DFT results

compound, space group, case, method, remark, result
amorphous AlN, -, "reaction Al-N + HF → Al-F + H-N of one molecule with one Al-N bond, at one 1.86 Å bond picked for a low product, with the attacked Al bonded to 4 N, and the leaving N to 4 Al at angles of 94°, 101° and 139° to the bond", r2SCAN+rVV10, this method missed its lab check on reaction energies; a learned potential made the glass; other bonds change too; the search is unsure in glasses with a metal; the molecule falls apart with no barrier; the attacked bond doesn't fully break, "reaction free energy (25 °C, 1 bar of each gas) -2.17 eV; reaction free energy (400 °C, 1 bar of each gas) -1.55 eV; reaction free energy (900 °C, 1 bar of each gas) -0.76 eV"
normal Si-Si linkage near the interface of Si-lattice-matched strained Si₀.₅Ge₀.₅(001) with SiO₂, -, "1.6 Å into the Si0.5Ge0.5 from interface 1, total charge 0, reaction: among the atoms of Si-Si + H2O, a step that breaks Si-Si and O-H and forms Si-O, Si-H and Si-O", HISS, one path at one site in one model; not checked against measurements, "energy difference between final and initial states, E_f − E_i 0.34 eV"
clean Ir(111) surface after uptake of 11.8 H atoms/nm², -, "removal of one surface atom as IrH(g), in-plane supercell area: 0.76 nm2", r2SCAN+rVV10, not checked against measurements; an upper bound, "E_rem, lowest value among the sites found, any ligands sourced from the surface 7.89 eV"
amorphous Si₄₀O₄₀N₁₈C₁₀H₁₄ cell representing SiOCN with 11 at.% H, -, "reaction Si-C + H2O → Si-OH + H-C of one molecule with one Si-C bond, at one 1.88 Å bond picked as typical, with the attacked Si bonded to 2 O, 1 N and 1 C, and the leaving C to 4 Si at angles of 105°, 111° and 122° to the bond", PBE0-D3(BJ) on r2SCAN+rVV10 geometries, "barely checked against measurements; the glass is a bond-switching model; probably about 0.2 eV too low, to judge by coupled cluster on molecules", barrier height ΔE‡ relative to the infinitely separated molecule and glass 1.62 eV; E_a (from the molecule's lowest state next to the bond) 1.96 eV
splitting of the germanium–hydrogen bond of Ge(SiH₃)₃–H (a cluster mimicking SiGe) by HF dissolved in water, -, "direct reaction in 1 M etchant without forming an adduct, 3 extra explicit solvent waters", r2SCAN-D4/SMD//B3LYP-D4, this method missed its lab check, "Gibbs free energy of association of the separated reactants into the reactant complex at 25 °C 32.2 kJ mol⁻¹; ΔG‡ vs. separated reactants (Ge–F formation, Ge–H cleavage, H transfer, 25 °C) 134.9 kJ mol⁻¹; product-complex free energy at 25 °C, referenced to the free reactants 34.2 kJ mol⁻¹"
La-doped wurtzite AlN with La on 25% of cation sites, -, "fully relaxed, single Al₃₆La₁₂N₄₈ SQS", r2SCAN+rVV10, -, crystal volume per cation-sublattice site 25.08 Å^3; unit-cell c/a ratio 1.595; mean wurtzite u value 0.3838
gas-phase dissociation tBuF → tBu + F, -, parent molecule: tert-butyl fluoride, CCSD(T)//ωB97X-D3(BJ), not checked against measurements, "bond strength (BDE, 0 K) 4.98 eV"
bond-scission step SiClN(C(CH₃)(NCH(CH₃)₂))(CH(CH₃)₂)(ad) → Cl(ad) + SiN(C(CH₃)(NCH(CH₃)₂))(CH(CH₃)₂)(ad) on the Si-terminated (111) facet of CoSi₂, -, -, harmonic transition-state theory on rev-vdW-DF2, this method missed its lab check on barriers; the saddle is mainly another motion than the bond's breaking, "log10 of the forward rate constant in s⁻¹ at 200 °C 4.1; log10 of the forward rate constant in s⁻¹ at 300 °C 5.6; log10 of the forward rate constant in s⁻¹ at 400 °C 6.6; log10 of the reverse rate coefficient in s⁻¹ per surface site at 300 °C, for unit coverages of the reacting species 4.0"
low-density amorphous InGaZnO₄ (5.24 g/cm³), -, nearest metal to an H on metal at an O vacancy holding two H (charge 0), HSE06 ΔSCF on r2SCAN geometries, not checked against measurements; a learned potential made the glass; most sites include a lasting rearrangement of the glass, "Zn 2p XPS binding-energy shift from the element's average in the defect-free film (mean over 5 Zn-occupied sites) 0.03 eV; Zn 2p CLS (min. of 5 Zn sites, site BE minus average Zn BE in the defect-free film) -0.38 eV; Zn 2p core-level binding energy shift relative to the Zn average in the defect-free film (maximum over 5 sites where the atom is Zn) 0.65 eV; Zn 2p binding energy shift scatter (1σ, 5 sites where the selected atom is Zn) 0.38 eV"
"amorphous multicomponent oxide with In, Ga and Zn cations in a mole ratio of 1:3:2", -, "Ga atom (neighbours O at 1.79, 1.81, 1.87 and 2.11 Å; nearest metal Ga at 3.13 Å; 3.92 Å from the defect) at an O vacancy (charge +2; the missing O was bonded to 3 Ga; nearest metals Ga at 1.9 Å, Ga at 1.9 Å, Ga at 2.4 Å, Zn at 2.7 Å and Zn at 3.1 Å)", HSE06 ΔSCF on r2SCAN geometries, "not checked against measurements; a learned potential made the glass; without the cell's charged background, about 0.2 eV higher per unit of positive charge", "Ga 2p chemical shift in binding energy, referenced to the average of all Ga sites in the defect-free film 0.76 eV"
reaction IrF₂(g) + e⁻ → IrF(g) + F⁻(g), -, -, B2GP-PLYP-D3(BJ)//ωB97X-D3(BJ), not checked against measurements, thermochemical onset at 0 K 1.47 eV
(101)-oriented alpha-cristobalite SiO₂ with 4.9 Q3 Si-OH surface sites per nm², -, "band of the O-H stretch of hydrogen-bonded OH bonded to Si (the higher in wavenumber of 2 such; one mode per cell) at the reacting site after the step O-H* + SiMe2(NMe2)2 → O-SiMe(NMe2)2* + CH4, slab model with a cell area of 1.6 nm²", PBEsol, the product may have lower forms, mean length of the bonds involved in the stretch 0.993 Å
neutral Sb atom interacting with a neutral Hf atom in vacuum, -, lowest unrestricted SCF solution located, scalar-relativistic r2SCAN, "spin-contaminated, so the true ground state's may differ", net number of unpaired electrons at 1.5 Å 1; net number of unpaired electrons at 1.6 Å 1; net number of unpaired electrons at 1.8 Å 1
Si, Fd-3m, "under a constant hydrostatic pressure of 8 GPa, in shear on (111) along [11-2], other stresses relaxed, stress and strain counted from the hydrostatic state", RPBE, -, Cauchy shear stress τ under 21% shear deformation 6.32 GPa; Cauchy shear stress τ under 24.5% shear deformation 6.40 GPa; Cauchy shear stress τ under 28% shear deformation 6.38 GPa; Cauchy shear stress τ under 31.5% shear deformation 6.03 GPa
neutral S atom interacting with a neutral Lu atom in vacuum, -, "CM-frame energies, classical scattering off the repulsive wall of the lowest electronic state found", scalar-relativistic PBE0, not checked against measurements, elastic momentum-transfer cross section Q_m at 100 eV 4.00 Å²; elastic momentum-transfer cross section Q_m at 300 eV 2.47 Å²; elastic momentum-transfer cross section Q_m at 1000 eV 1.29 Å²; elastic momentum-transfer cross section Q_m at 3000 eV 0.667 Å²
4H-SiC(0001) surface with one OH group bonded to each topmost Si, -, "reaction O-H* + HfCl4 → O-HfCl3* + HCl, 0.98 nm² periodic slab model", r2SCAN+rVV10, an unconfirmed saddle; on the hexagonally stacked one of this polytype's two terraces, Bader charge on the reacting O atom in the transition state -1.49 e; Bader charge on the reacting H atom in the transition state 0.58 e; Bader charge on the reacting Hf atom in the transition state 2.58 e; Bader charge on the reacting Cl atom in the transition state -0.66 e
"(3-aminopropyl)triethoxysilane adsorbed on Ru(0001), with a full layer of H in fcc hollows", -, "non-dissociative adsorption, θ = 0.63 nm⁻²", r2SCAN+rVV10, "not checked against measurements; at best metastable, as a reacted form is lower in r2SCAN+rVV10", adsorption energy (negative if bound) -1.32 eV
CF₂ on a GaN(0001) slab with OH on three out of four top Ga atoms and H₂O on the others, -, "coverage 0.95 per nm², reacted: CHF2 (with H from the surface, on O)", ωB97M-V//r2SCAN+rVV10, "not checked against measurements; the slab has an unscreened polarization field; the surface is metastable, as it has a lower form; other products may be lower", energy change on reactive adsorption of the gas-phase molecule (negative if exothermic) -2.82 eV
MgO (magnesium oxide), -, "nitrogen-on-oxygen substitution (N_O), 1 × 10^20 defects per cm^3, each with charge +1 and 2 unpaired electrons, no phonon scattering by free carriers", HSE06 (partly with r2SCAN force constants) + T-matrix and Boltzmann transport, the same calculation in r2SCAN missed its lab check on dopants that give free carriers; the defect's scattering is probably a little low; leaves out scattering by the defect's spin or reorientation, lattice contribution to thermal conductivity at 300 K including boundary scattering with L_b = 20 nm 16.7 W/m-K; lattice contribution to thermal conductivity at 300 K including boundary scattering with L_b = 100 nm 25.6 W/m-K; lattice contribution to thermal conductivity at 300 K including boundary scattering with L_b = 1000 nm 33.9 W/m-K
gaseous MoCp2(NH2)2, -, name: diamidobis(cyclopentadienyl)molybdenum, ωB97M-V without VV10//ωB97X-D3(BJ), not checked against measurements, mean static electronic polarisability 23.8 Å^3
cubic Cu, No. 225, "vacancy-mediated jump of one Ag solute atom into an adjacent vacant Cu site, hop length 2.53 Å, hop vector (0, 0.5, 0.5) in units of the lattice vectors a, b, c", PBEsol + a wind-force scattering model, the same calculation in r2SCAN missed its lab check, "electron-wind parameter K = ρZ_wind for I ∥ jump vector, counted negative when the wind drives the atom along the electron flow -46 uOhm cm"
"vacancy-compensated Al-doped Pca2₁ ZrO₂, Al on 6.25% of cation sites and vacancies on 1.56% of O sites", -, "Zr₃₀Al₂O₆₃ SQS (one configuration), (111) film, in-plane strain +2% biaxial, single domain, long axis labelled 1, polarization axis labelled 3 with its sense taken from the fluorite parent", r2SCAN+rVV10, not checked against measurements; the polar phase is strongly distorted, elastic constant C11 246 GPa; elastic constant C22 336 GPa; elastic constant C33 369 GPa; elastic constant C23 111 GPa; elastic constant C13 68 GPa; elastic constant C12 73 GPa
"monoclinic (P21/c) ZrO₂:Si, 6.25% cation substitution, dopants in successive adjacent cation planes perpendicular to the polar phase's c direction", -, "supercell of Zr₃₀Si₂O₆₄, σ_ij = 0 for all components", PBEsol, -, "average low-frequency dielectric constant at constant strain 19.6; minimum principal value of the static relative permittivity tensor at fixed strain 16.6; intermediate principal value of the clamped static dielectric tensor 19.7; ε_max^S (static, largest principal value) 22.5"
V on W(100) in pseudomorphic registry, -, 1 ML thick, r2SCAN+rVV10, the slab's magnetism may be an artefact, "work function (WF) 3.53 eV; shortest distance between the first layer and substrate W atoms 2.64 Å; average Bader charge of the first-layer atoms 0.53 e; layer-resolved Hirshfeld spin moment per atom of the top layer, absolute value 1.89 μB; first moment of the top layer's d-projected DOS relative to E_F 0.89 eV"